Within r2SCAN+rVV10, ErSeI (space group #59) is found to have an energy of formation of -1.94 eV/atom. CdMn4Se8 (space group F-43m) was studied in r²SCAN, where its energy of formation equals -0.69 eV/atom. BaPb6Sn2 (space group P4/mmm) was studied in r²SCAN, where its energy of formation equals -0.21 eV/atom. Within r²SCAN, 1T-hafnium diselenide is found to have an energy of formation of -1.56 eV/atom.